First-principles data

AgCoZnGa (F-43m); r2SCAN meta-GGA; formation energy from the elements 0.06 eV per atom
CaThBr6 (C2/m); PET-MAD-S 1.6+D3(BJ) (machine-learned potential); formation energy from the elements -2.28 eV per atom
Mo2PtNi (Pmmm, #47); BEEF-vdW; formation energy from the elements -0.12 eV per atom
Cs2Ge2TeSeS4 (P1); WC (remark: doubtful: it includes the strain energy of another functional's geometry); formation energy from the elements -0.60 eV per atom